| crystal | space group | theory | result |
|---|---|---|---|
| LiMnScCl6 | P-31c | r²SCAN+U | net magnetic moment 0.00 μB/atom |
| C₁₀H₁₂AgF₃N₂O₂ | P1̄ | r²SCAN+rVV10 | elastic constant (C44) 9.0 GPa; elastic constant (C55) 4.0 GPa; elastic constant (C66) 14.0 GPa; elastic constant (C14) 1.0 GPa; elastic constant (C15) 0.6 GPa; elastic constant (C16) -3.7 GPa |